First-principles data

BaSnS2 [Pm] | r2SCAN+rVV10 | band center ε_3p − E_VBM of occupied S states: -2.49 eV
RbSm2Ag3Se5 [Cmcm] | r2SCAN+rVV10 | band center ε_4p − E_VBM of occupied Se states: -2.50 eV
AgInSnSe4 [Imma] | r2SCAN+rVV10 | band center ε_5s − E_VBM of occupied Sn states: -7.60 eV | number of 5p electrons per tin atom in filled states: 2.0 | number of 4p electrons per selenium atom in filled states: 4.6 | band center ε_4p − E_VBM of occupied Se states: -2.39 eV
CsK2BP2 [C2/c] | r2SCAN+rVV10 | band center ε_3p − E_VBM of occupied P states: -1.57 eV